Computed values

[r2SCAN+U+rVV10] Fe2RhBr8 in Cm, monoclinic: EFG tensor eigenvalue Vzz for Rh = 0.51 ×10²¹ V/m², ηQ(Rh) = 0.62
[r2SCAN+rVV10] BeCl2·4H2O in P2_1/c, monoclinic: EFG tensor eigenvalue Vzz for Be = 0.079 ×10²¹ V/m², ηQ(Be) = 0.45, size of the Be NMR quadrupolar coupling CQ = 0.101 MHz, highest nuclear quadrupole resonance frequency of beryllium = 0.052 MHz
[r2SCAN+rVV10] CsK2LiCl4 in Cmcm: EFG tensor eigenvalue Vzz for Cs = -3.23 ×10²¹ V/m², ηQ(Cs) = 0.67, size of the Cs NMR quadrupolar coupling CQ = 0.268 MHz, highest nuclear quadrupole resonance frequency of cesium = 0.055 MHz, EFG tensor eigenvalue Vzz for K = 0.42 ×10²¹ V/m², ηQ(K) = 0.77
[r2SCAN meta-GGA] Zr3Mn2In in P4/mmm, tetragonal: EFG tensor eigenvalue Vzz for Mn = -1.51 ×10²¹ V/m², ηQ(Mn) = 0.00, size of the Mn NMR quadrupolar coupling CQ = 12.0 MHz, highest nuclear quadrupole resonance frequency of manganese = 3.60 MHz, EFG tensor eigenvalue Vzz for In = -11.2 ×10²¹ V/m², ηQ(In) = 0.00